Calculations on the (100) ordered NiGe0.5Si0.5 surface [P2_1] (13.7 Å film) with DFT-r2SCAN yield an electron work function of 4.68 eV.

Calculations on a (10-10)-oriented film of titanium (Ti) (about 10 Å thick) with RPBE yield an electron work function of 2.93 eV.